| crystal | system | theory | remark | minimum Cl–Al separation [angstrom] | average Voronoi volume per Cl solute atom [Å3] |
|---|---|---|---|---|---|
| asymmetric 52.2° Σ75 CSL boundary (3 -4 0)/(2 -11 10) decorated with chlorine in NiAl (structure type CsCl) | lowest arrangement found, 3.25 solute atoms per nm² | r2SCAN | the solute changed the boundary's structure; a lower structure may exist | 2.23 | 20.2 |